Simulation summary

Calculations on the recoil ejection of H from the surface of H/Si(111) (initially one H atop each surface Si) with 1.7 × 10¹⁴ cm⁻² of added HCl (H knocked outward at 0° to the surface normal, no atom higher, 1 H-Si bond to the substrate, 1.15 nm² supercell at 0 K) with r2SCAN (remark: Bader's method divides the host's own bonds unreliably) yield a pre-recoil average Bader net charge of the silicon atoms bonded to it of 1.37 e.